1. slab model of the monoclinic Hf0.5Zr0.5O2 (101) surface (P21/c, free-standing, 12 cation layers), layered order with Hf and Zr each on every other plane, no surface passivation: r²SCAN+rVV10 (remark: this method missed its lab check) Δd_1,2/d_bulk (cation layers counted from the surface, average of both surfaces) -25.5 %, Δd_2,3/d_bulk (cation layers counted from the surface, average of both surfaces) 15.9 %, Δd_3,4/d_bulk (cation layers counted from the surface, average of both surfaces) -3.5 %, Δd_4,5/d_bulk (cation layers counted from the surface, average of both surfaces) 1.8 %, Δd_5,6/d_bulk (cation layers counted from the surface, average of both surfaces) -0.4 %, Δd_6,7/d_bulk (cation layers counted from the surface, average of both surfaces) 0.7 %
2. clean InP(001)-(2×4) with surface heterodimers, reaction Zn(CH3)2(g) → ZnCH3* + CH3* (dissociative adsorption; ZnCH3 goes to the P atom and CH3 to the In atom) at the two atoms of one dimer (bare In and bare P), 2.77 nm² slab cell: r²SCAN+rVV10 ZPE(adsorbed state before reaction) − ZPE(separated reactants) 0.02 eV, ΔE_ZPE of the product state, referenced to the separated reactants 0.03 eV
3. wurtzite GaN with Ca on 16.7% of the cation sites and Nb on 8.33% of the cation sites, stress-free, one quasi-random Ga36Ca8Nb4N48 cell: DFT (r2SCAN) (remark: not checked against measurements) static dielectric constant perpendicular to c at fixed strain 11.46, static dielectric tensor component ε_33 at fixed strain 13.03
4. bare Rh(111), C atom (bonded to 3 H and Si; C-Si 1.87 Å; one of 3 alike) of intact adsorbed SiMe4, coverage 1.01 per nm²: r²SCAN ΔSCF on r²SCAN+rVV10 geometries (remark: not checked against measurements; the hole is probably overscreened in this small cell; a charge-transfer final state, so the main line may lie higher) core-level C 1s binding-energy shift (relative to C bonded to 3 H and Si in gaseous SiMe4, after adding the adsorbate-free surface's work function) -0.09 eV, final-state (screening) part of the C 1s shift (relative to C bonded to 3 H and Si in gaseous SiMe4, after adding the adsorbate-free surface's work function) -0.98 eV
5. reaction Mo((CH3)3CN)2(N(CH3)2)2* → Mo(CH3C(CH2)(CH3)N)((CH3)3CN)(N(CH3)2)2* + H* on Mo(321): r²SCAN+rVV10//rev-vdW-DF2 (remark: this method puts whole depositions too far uphill) reaction energy relative to isolated adsorbed species, without coadsorbate interactions -1.39 eV
6. the gas-phase dissociative ionization e⁻ + FeCpMe(CO) → FeCp(CO) + CH3⁺ + 2 e⁻: r²SCAN-D4//ωB97X-D3(BJ) (remark: not checked against measurements) thermochemical threshold at 0 K 12.02 eV
7. triclinic RhBi2, crystal structure from r²SCAN, cell edges a, b, c in order of increasing length: r²SCAN+SOC + Boltzmann transport with a constant mean free path (remark: the same calculation in r2SCAN missed its lab check; without dispersion, so weakly bound layers or chains may lie too far apart; a component's sign depends on the scattering that is assumed) 295 K ordinary Hall coeff. (low field, avg. over directions, − for electrons, + for holes) 43.8 ×10⁻¹⁰ m³/C
8. gas-phase ion-pair formation e⁻ + Ti(allyl)Cl3 → TiCl3⁻ + allyl⁺ + e⁻: ωB97M-V//ωB97X-D3(BJ) (remark: not checked against measurements; far from the other functionals) thermochemical threshold at 0 K 7.47 eV
9. TiSi2(001) (Strukturbericht C54, clean surface), C atom (bonded to H and 2 C; one of 2 alike) of intact adsorbed HfCp(NMe2)3, adsorbate coverage of 0.64 per nm²: PBEsol ΔSCF on r²SCAN+rVV10 geometries (remark: its lab check passed, but had no case like this; the thin slab distorts; the surface is metastable, as it has a lower form; partly dissociated, with a bond stretched by over 18%) C 1s core-level binding energy relative to E_F (calibrated against one experimental peak) 284.33 eV
10. Y-doped m-Hf0.5Zr0.5O2 (space group P21/c), 6.25 cat.% Y, with 1.56% compensating and 1.56% uncompensated vacancies on the O sites, fully relaxed, single Hf15Zr15Y2O62 SQS: DFT (r2SCAN) (remark: not checked against measurements) pseudocubic lattice parameter, shortest axis 5.159 Å, second-longest pseudocubic lattice parameter 5.212 Å, longest pseudocubic lattice parameter 5.328 Å
11. NiSi (Pnma), freestanding (100) thin film (t = 1.28 nm), atomic layers: 20, termination: Si on Ni (both surfaces), as-cut outer layer spacing: 0.87 Å, temperature: 300 K, current direction: [010], projection: atomic spheres: DFT (r2SCAN) G_layer/G_total (ballistic, layer 7 from the top, Ni) 7.3 %, G_layer/G_total (ballistic, layer 8 from the top, Si) 1.5 %, G_layer/G_total (ballistic, layer 9 from the top, Si) 1.4 %, G_layer/G_total (ballistic, layer 10 from the top, Ni) 5.9 %
12. (20-23) twin plane in WC-type WC: RPBE (remark: not checked against measurements) work of separation (W_sep) 4.77 J/m^2
13. Cu (111), bare, HfCl4 adsorbed on a full inhibitor layer of hexanethiol (bound by HexSH → C6H13S* + ½ H2; 6.1 per nm²), less one molecule per cell,, surface cell area 1.48 nm², p = 10 Pa: transition-state theory on optB88-vdW//r²SCAN+rVV10 (remark: not checked against measurements; with estimated vibrations) log10 of the equilibrium fractional coverage by the intact molecule at 250 °C, ignoring reactions -7.2
14. reaction (CF3)2CO(g) + e⁻ → CF3C(O)CF2(g) + F⁻(g), parent molecule: hexafluoroacetone: r²SCAN-D4//ωB97X-D3(BJ) (remark: not checked against measurements) thermochemical threshold at 0 K 1.21 eV
15. low-density amorphous structure of InGaZnO4 at 4.75 grams per cubic centimetre, Zn atom (bonded to 4 O; 3.75 Å from the defect) at an O vacancy (charge 0; the missing O was bonded to 2 Ga and 1 Zn; nearest metals Ga at 2.1 Å, Ga at 2.4 Å, Zn at 2.6 Å, In at 3.6 Å and In at 3.6 Å): DFT (r2SCAN) (remark: such values missed their lab check; a learned potential made the glass) C_Q (e²qQ/h) of ⁶⁷Zn 26.7 MHz, asymmetry parameter η of the electric field gradient tensor 0.88
16. amorphous Al2O3 surface with an OH density of 7.2 nm⁻², reaction Hf(OiPr)4 → Hf(OiPr)3* + OiPr* (Hf(OiPr)4 = tetraisopropoxohafnium), lateral cell area: 2.22 nm²: HSE06-D3(BJ)//r²SCAN+rVV10 (remark: not checked against measurements; one patch of a glass that a learned potential made; other bonds change too; the slab has a lower form) reaction energy from the separated reactants to the adsorbed products -2.89 eV
17. cobalt cluster (6 atoms) on SiO2 (α-cristobalite, (101) surface, 4.9 Si-CH3 per nm²), minimum-energy configuration found, non-reacted with the surface: DFT (PBEsol) (remark: the same calculation in r2SCAN+rVV10 missed its lab check; may include a change of the surface itself; rests on an intact structure that is metastable against reacting with the surface) energy required to detach a single atom from the cluster onto the bare surface as an isolated adatom 4.54 eV
18. abstraction SiH2Cl2(g) + NH2(g) → SiHCl2(g) + NH3(g): ωB97M-V//ωB97X-D3(BJ) transmission coefficient κ (Eckart tunneling, highest TS, 100 °C) 1.9, transmission coefficient κ (Eckart tunneling, highest TS, 200 °C) 1.5, transmission coefficient κ (Eckart tunneling, highest TS, 300 °C) 1.3, transmission coefficient κ (Eckart tunneling, highest TS, 400 °C) 1.2
19. Ir (Fm-3m), freestanding (110) thin film (t = 0.68 nm), thickness: 5 atomic layers, top-side adsorbate: ordered N at 9.5 atoms/nm², temperature: 300 K, transport direction: [1-10]: PBEsol on rescaled r²SCAN geometries (remark: not checked against measurements) ballistic conductance normalised to width 11.3 G₀/nm, ballistic Landauer conductance per cross-sectional area G/A 1.29 ×10¹⁵ S/m², bulk-normalized ballistic conductance per area 0.631, σ/σ_bulk (same constant τ) 0.417
20. Ru(cyclo[C(CHCH3)CHCHCHCHCH])(CH2CHCHCH2) adsorbed on Ru(10-11): rev-vdW-DF2 (remark: a bond is so stretched that an adsorbate may be little more than its pieces) sum of net atomic Bader charges over the adsorbate -0.77 e, Δφ on adsorption at 1.59 nm² per adsorbate -1.11 eV, highest harmonic wavenumber of the adsorbate 3087 cm-1
21. 4H-SiC(0001) with a monolayer of OH (one on each top Si site), N atom (in C8H25HfN4; bonded to 2 C and Hf) of reacted Hf(NMe2)4 (turned into C8H25HfN4 (with H from the slab, on O)), adsorbate coverage of 1.02 per nm²: r²SCAN ΔSCF on r²SCAN+rVV10 geometries (remark: its lab check passed, but had no case like this; an idealized termination; other products may be lower) N 1s BE (vs. E_vac of the adsorbate-free surface, one-point calibration to experiment) 402.29 eV
22. isolated slab with 6 metal-atom layers built from bulk ferroelectric Pca21 ZrO2 in the (100) orientation, polar axis along c, under +1.5% biaxial strain, clean surfaces: r²SCAN+rVV10 (remark: not checked against measurements; it may have no barrier to the lower form; only metastable; the k-mesh can miss a band edge) ionisation energy I (mean of top and bottom faces) 7.42 eV, EA (average of both surfaces) 3.51 eV, computed band-gap energy (counting any surface states) 3.9 eV
23. vacancy-compensated Bi-doped Hf0.5Zr0.5O2 (monoclinic, P21/c) with 18.8% Bi on cation sites and 4.69% vacancies on O sites, fully relaxed, single Hf13Zr13Bi6O61 SQS: DFT (PBEsol) mean static relative permittivity at constant strain 22.1, minimum principal value of the static relative permittivity tensor at fixed strain 19.6, middle eigenvalue of the static dielectric tensor at fixed strain 22.2, highest principal static relative permittivity at constant strain 24.6
24. Ni in place of one Pt atom in the top plane of the Pt(111) surface: rev-vdW-DF2 (remark: this method missed its lab check on pure metals; reference state: magnetic, but relaxed without spin) solute segregation energy (zero at the corresponding site 4.6 Å deep, negative where this site is more stable) 0.48 eV
25. tin–hafnium neutral-atom pair in isolation, unrestricted formalism, lowest electronic state obtained: scalar-relativistic LDA (remark: unlike r2SCAN's) number of spin-up minus spin-down electrons with the atoms 1.5 Å apart 0.00
26. *CH4 → *CH3 + *H on theta-CuAl2(001) (Al-terminated): RPBE//rev-vdW-DF2 (remark: not checked against measurements) reaction energy relative to isolated adsorbed species, without coadsorbate interactions 0.35 eV
27. Si dangling bond (backed by three O) with added H near the interface of SiO2 on Si(111), within non-crystalline SiO2, 4.8 Å from interface no. 2: HISS (remark: one site in one model; a lower structure may be missing; the same calculation in HSE06 missed its lab check) passivation reaction energy ΔE_r (products minus reactants, H2 molecules as the atom reservoir, E_F at mid-gap of Si) -2.08 eV
28. adsorbed TaCl3 species on the N-terminated (10-11) facet of ε-phase TaN: detailed balance with unit sticking on r²SCAN+rVV10//rev-vdW-DF2 (remark: the same calculation in rev-vdW-DF2 missed its lab check on binding energies) log10 k_des (s⁻¹) at 200 °C -44.3, log10 k_des (s⁻¹) at 300 °C -33.6, log10 k_des (s⁻¹) at 400 °C -26.1
29. wz-GaN with a cation-site Lu concentration of 16.7%, (0001)-oriented film at +3% biaxial strain, single Ga40Lu8N48 special quasirandom structure: DFT (PBEsol) (remark: not checked against measurements) electromechanical coupling factor kt² 11.5 %
30. RhSi (Pnma), free-standing 0.31 nm thick (010) film, 2 atomic layers, 300 K, current along [100]: PBEsol + non-self-consistent spin-orbit coupling on rescaled r²SCAN geometries (remark: not checked against measurements; very sensitive to the Fermi level) ballistic conductance normalised to width 1.68 G₀/nm, ballistic Landauer conductance per cross-sectional area G/A 0.424 ×10¹⁵ S/m², bulk-normalized ballistic conductance per area 3.59, σ/σ_bulk (same constant τ) 7.08
31. perovskite SrTiO3 with 1 Ba for Sr in 4 formula units, stress-free, space group Pm, pseudocubic axes a ≤ b ≤ c: PBEsol on r²SCAN+rVV10 geometries (remark: not checked against measurements; a lower form of the perovskite cell exists) a-axis Born effective charge averaged over the Ba atoms 2.73 e, ⟨Z*_bb⟩ of Ba 2.76 e, mean Z*_cc(Ba) 2.76 e, a-axis Born effective charge averaged over the Sr atoms 2.57 e, ⟨Z*_bb⟩ of Sr 2.57 e, mean Z*_cc(Sr) 2.57 e
32. organosilicate glass (SiCOH) with CH2 as a quarter of its bridges (modelled as Si32C16O48H32), one NO molecule, at one cell's bottleneck, in a ring of 8 Si, 2 C and 6 O atoms, centred 1.35 Å from the nearest atom of the undisturbed glass, closest contact O to H 2.33 Å: r²SCAN+rVV10 (remark: not checked against measurements; the glass is a bond-switching model; the search can miss sites where the gas takes an electron or reacts) activation energy of permeability (peak of the lowest-barrier path across the glass, gas-phase reference) 0.31 eV, ZPE correction to the permeation barrier 0.04 eV